Computed values

When the reaction O-InMe2* + H → O-InMe* + CH4 (ligand's removal by a hydrogen atom; following O-H* + InMe3 → O-InMe2* + CH4; the grafted In is bonded to one O and one OH of the surface) on SiO2(101) (α-cristobalite, 4.9 single silanols/nm²) (simulation cell of area 1.63 nm²) is calculated with RPBE//r2SCAN+rVV10 (remark: not checked against measurements; a lower path may exist; an electron probably moves, or a bond changes, on adsorption; the surface has already gained unpaired spins), the activation barrier (from the adsorbed state) is 0.21 eV.
We ran r2SCAN+rVV10 on a loss peak (mostly the O-H stretch of hydrogen-bonded OH bonded to Ga and In) in the infrared difference spectrum (after less before, reacting groups only, field normal to the surface, 20 cm-1 line width) of the step O-H* + MoO2Cl2 → O-MoO2Cl* + HCl on a-InGaZnO4 surface at a coverage of 6.9 OH/nm² (simulation cell of 1.2 nm²) (remark: such values missed their lab check in r2SCAN+rVV10; one small patch, and a learned potential made the glass; the product may have lower forms) and found that its harmonic wavenumber is 3369 cm-1.
When Y at the coincidence interface of Mo(110) with TiN(001) (substituting on the most compressed Mo site, one solute atom per 0.84 nm², matched at 12:10 surface cells, rotated by 26.2°, TiN strained by -1.9% and -4.1%) is calculated with DFT-r2SCAN (remark: not checked against measurements; an idealized interface, with no sites tried inside the TiN), the segregation energy from a substitutional site in bulk Mo (negative if bound) is 0.13 eV.
We ran HSE06 on r2SCAN geometries on an O atom (bonded to 2 In and 2 Ga; 3.84 Å from the defect) at interstitial H (charge -1; as H on metal; nearest metals Ga at 1.7 Å, In at 2.0 Å, Ga at 2.6 Å, In at 3.6 Å and Ga at 3.7 Å) in amorphous In-Ga oxide (In:Ga = 3:1) (remark: such values missed their lab check; a learned potential made the glass; usually not the lowest form at this charge) and found that its quadrupole coupling C_Q of ¹⁷O is -3.15 MHz.